First-principles data

With v2-sregTM, we obtain for CdAu2Sc (space group No. 225) a density of states within about 0.2 eV of the Fermi energy of 0.517 states/eV per atom and an average Fermi velocity of 6.908 10⁵ m/s.